Calculated properties

We ran DFT-PBE on YReOs2Si2 (space group Cmmm) (at 6 GPa) and found that its density of states within about 0.2 eV of the Fermi energy is 0.691 states/eV per atom.
When CuS (space group P42/mmc) is calculated with DFT-PBE, the density of states within about 0.2 eV of the Fermi energy is 0.387 states/eV per atom and the average Fermi velocity is 6.276 10⁵ m/s.
We ran DFT-PBE on the niobium molybdenum nitride NbMoN2 (space group Pmm2, orthorhombic) and found that its density of states within about 0.2 eV of the Fermi energy is 0.410 states/eV per atom and its average Fermi velocity is 4.403 10⁵ m/s.
When B2 ScAg (space group Pm-3m, cubic) is calculated with r2SCAN+SOC, the density of states within about 0.2 eV of the Fermi energy is 0.708 states/eV per atom and the average Fermi velocity is 5.176 10⁵ m/s.
We ran DFT-r2SCAN on CuGeO2 (space group P4/nmm, tetragonal) and found that its density of states within about 0.2 eV of the Fermi energy is 0.271 states/eV per atom.
We ran TPSS on intermetallic IrCu (space group Cmmm, orthorhombic) and found that its density of states within about 0.2 eV of the Fermi energy is 0.984 states/eV per atom and its average Fermi velocity is 4.205 10⁵ m/s.
When PtRhAl4 (space group P4/mmm) is calculated with r2SCAN+rVV10, the density of states within about 0.2 eV of the Fermi energy is 0.390 states/eV per atom.
We ran DFT-r2SCAN on intermetallic TiRh (space group Pm-3m, cubic) (using the TiCo cell parameters) and found that its density of states within about 0.2 eV of the Fermi energy is 1.186 states/eV per atom and its average Fermi velocity is 3.960 10⁵ m/s.
We ran DFT-PBE on the lanthanum iron silicide LaFeSi (space group P4/nmm, tetragonal) (+1% strain along the [110] axis, no transverse cell relaxation) and found that its density of states within about 0.2 eV of the Fermi energy is 0.943 states/eV per atom, its strain energy is 1.179 meV atom⁻¹ and its uniaxial stress (tension positive) is 1.877 GPa.
We ran rev-vdW-DF2 on the lanthanum nickel silicide LaNi2Si2 (space group I4/mmm, tetragonal) and found that its density of states within about 0.2 eV of the Fermi energy is 0.796 states/eV per atom.
We ran DFT-PBEsol on a nanosheet of titanium molybdenum telluride TiMoTe4 and found that its density of states within about 0.2 eV of the Fermi energy is 0.651 states/eV per atom.
We ran DFT-PBE on intermetallic IrCo (space group R-3m, rhombohedral) (remark: not the ground state) and found that its density of states within about 0.2 eV of the Fermi energy is 1.428 states/eV per atom, its average Fermi velocity is 3.816 10⁵ m/s, its spin polarization around the Fermi energy is -14.68 % and its maximum local spin moment is 1.568 μB.
We ran PBE+D3 on B1 silicon carbide and found that its density of states within about 0.2 eV of the Fermi energy is 0.134 states/eV per atom and its E − E(P63mc) is 704.3 meV atom⁻¹.
We ran optB86b-vdW on TaZrTe4 (space group P2/m) and found that its density of states within about 0.2 eV of the Fermi energy is 0.550 states/eV per atom.
When the manganese gallium aluminum phosphide Mn4GaAlP4 (space group C2/m, monoclinic) is calculated with DFT-PBE, the density of states within about 0.2 eV of the Fermi energy is 0.853 states/eV per atom, the spin polarization around the Fermi energy is -32.75 % and the maximum local spin moment is 0.555 μB.
When MnS2 (manganese disulfide) (space group Pnnm, orthorhombic) (under uniaxial strain of -1.5% in the [100] direction) is calculated with DFT-r2SCAN, the density of states within about 0.2 eV of the Fermi energy is 0.208 states/eV per atom and the maximum local spin moment is 1.434 μB. Experiment gives unstrained MnS2 (pyrite, Pa-3) an ordered moment of 5 μB (for Mn).